According to HSE06 hybrid DFT, rhombohedral Co2RuSi2 (R3m, rhombohedral) (remark: doubtful: it includes the strain energy of another functional's geometry) has a formation energy of -0.3 eV atom⁻¹.
At the DFT-LDA level, monoclinic MoO6Pb3 (C2/m, monoclinic) (remark: doubtful: it includes the strain energy of another functional's geometry) shows a formation energy of -1.8 eV atom⁻¹.
According to DFT (PBEsol), monoclinic AuInSe3Zn (Cm, monoclinic) has a formation energy of -0.4 eV atom⁻¹.
According to SevenNet-0 (machine-learned potential), orthorhombic CoMn15 (Cmmm, orthorhombic) (remark: doubtful) has a formation energy of 0.0 eV atom⁻¹.
According to HSE06 hybrid DFT, tetragonal Lu4SbSe3 (I4/mmm, tetragonal) has a formation energy of -1.6 eV atom⁻¹.
According to HSE06 hybrid DFT, tetragonal AlRh4Ti5 (P4/mmm, tetragonal) has a formation energy of -0.8 eV atom⁻¹.
At the PET-OMat-S (machine-learned potential) level, tetragonal CHfNZr (P4mm, tetragonal) shows a formation energy of -1.4 eV atom⁻¹.
At the HSE06 hybrid DFT level, monoclinic AgCdInSe3 (Cc, monoclinic) shows a formation energy of -0.6 eV atom⁻¹.
At the HSE06 hybrid DFT level, cubic AsZn4 (Pm-3m, cubic) (remark: doubtful: it includes the strain energy of another functional's geometry) shows a formation energy of 0.5 eV atom⁻¹.
At the OFR2 level, orthorhombic PtSi2Zr2 (Immm, orthorhombic) shows a formation energy of -1.0 eV atom⁻¹.
At the rSCAN level, K2Ag2TiSe4 (C222) shows a formation energy of -1.1 eV atom⁻¹.
According to r2SCAN+D3(BJ), trigonal CoFeSe (P-3m1, trigonal) has a formation energy of -0.1 eV atom⁻¹.